DFT results

Mn2Th2Si2C [C2/m, #12] by DFT (r2SCAN) => principal component of the electric field gradient at the thorium site -15.2 ×10²¹ V/m², electric field gradient asymmetry η at the thorium nucleus 0.71, magnitude of the Th quadrupole coupling constant 1142 MHz, highest Th NQR frequency 317 MHz, principal component of the electric field gradient at the manganese site -4.71 ×10²¹ V/m², electric field gradient asymmetry η at the manganese nucleus 0.30
NaKRbAs [P-3m1, #164] by r2SCAN+rVV10 => principal component of the electric field gradient at the arsenic site 0.041 ×10²¹ V/m², electric field gradient asymmetry η at the arsenic nucleus 0.00, magnitude of the As quadrupole coupling constant 0.307 MHz, highest As NQR frequency 0.153 MHz